Within LDA on r²SCAN+rVV10 geometries, free-standing Al2O3(010) (θ parent phase, C2/m, thickness of 7 cation layers) (indices in the a, b, c = 11.8, 2.9, 5.6 Å setting, adsorbate-free) (remark: not checked against measurements; it may have no barrier to the lower form; only metastable) is found to have an E_surf (mean of both faces) of 2.30 J m⁻², an energy relative to the bulk α (corundum, R-3c) phase of 783.8 meV per cation and a magnitude of the vacuum potential step across the slab of 0.00 eV.
The (111) CTB in Au (Fm-3m) (in-plane biaxial strain of −2% (negative = compressive)) was studied in PBEsol on r²SCAN geometries (remark: not checked against measurements), where its fault energy per unit area equals 1.0 mJ/m².
am-Ni50Ta50 (nspin = 1, connectivity from covalent radii with 0.45 Å tolerance on their sum) was studied in r²SCAN (remark: a learned potential made the glass), where its average first-shell Ni-Ni distance equals 2.53 Å, its ⟨d(Ni–Ta)⟩ equals 2.71 Å and its average first-shell Ta-Ta distance equals 3.10 Å.
the polar Pca2₁ phase of Hf0.5Zr0.5O2 with 3.12 cat.% Pb and compensating vacancies on 1.56% of O sites (fully relaxed, one Zr16Hf15PbO63 SQS, lowest unconstrained polarization switching pathway found for 32 f.u.) was studied in HSE06 on r²SCAN+rVV10 geometries (remark: the saddle is unconfirmed), where its theoretical bandgap energy (at the transition state) equals 4.41 eV.